First-principles data

Compound, Symmetry, System, Theory, Remark, Indium-115 isotropic HFC constant [MHz], Axial hyperfine parameter b for indium-115 (with A∥ = a + 2b) [MHz]
c-indium oxide, -, "Mo(In)–N(O), charge +1, spin 1/2, on the In site with 6 O at a mean 2.19 Å, about C1 symmetry, nucleus: In with 6 O at 2.17 to 2.25 Å, 3.44 Å from the atom with the most spin", r2SCAN on HSE06 geometries, the isotropic part lacks core polarization, 56.1, 0.97
InP (indium phosphide), -, "Au(In), charge +1, spin 3/2, about Td symmetry, nucleus: In with 4 P at 2.56 Å, 7.22 Å from the atom with the most spin, mean of 12 alike", DD-PBE0 on HSE06 geometries, the ground state is unsure; the isotropic part lacks core polarization, -5.38, -0.12
InGaZnO4 (IGZO), "P2/m, #10", "Rh(Ga), Ga and Zn ordered in rows, charge -1, spin 1/2, about Cs symmetry, nucleus: In with 6 O at 2.15 to 2.23 Å, 3.63 Å from the atom with the most spin, mean of 2 alike", PBEsol on HSE06 geometries, the isotropic part lacks core polarization, -24.2, 0.36